Simulation summary

Crystal & Case & Functional & Remark & in-plane stress along the 5.33 Å cell edge in the bulk crystal at the same strain (tensile positive) [GPa] & in-plane normal stress of the equally strained bulk transverse to the 5.33 Å lattice vector (positive in tension) [GPa] & σ$_{12}$ magnitude for bulk material strained to match the film (axis 1 along the 5.33 Å cell edge, axis 2 in-plane) [GPa] & Surface stress f$_{xx}$ (x along the 5.33 Å cell edge, tensile > 0) [N/m] & Surface stress σ$_{s}$ perpendicular to the 5.33 Å cell vector (negative if compressive) [N/m] & Magnitude of the surface stress f$_{xy}$ (x along the 5.33 Å cell edge) [N/m] \\
\hline
isolated slab of 6 cation layers cleaved from bulk brookite TiO$_{2}$ parallel to (001) & indexed on a 9.2 × 5.4 × 5.1 Å cell, at -2% biaxial strain, bare & r2SCAN+rVV10 & not checked against measurements & -7.14 & -5.90 & 0.04 & 3.07 & 2.65 & 0.00 \\
freestanding (011)-oriented Hf$_{0.5}$Zr$_{0.5}$O$_{2}$ thin film 8 cation layers thick, cut from the ferroelectric orthorhombic Pca2_1 phase & polar axis c, Hf and Zr in alternate planes, at +1.5% biaxial strain, with 1 × (OH⁻ added on the positive face and H⁺ added on the negative face) per 39 Å² cell & r2SCAN+rVV10 & not checked against measurements & 5.83 & 4.96 & 0.04 & -0.38 & 3.81 & 0.10 \\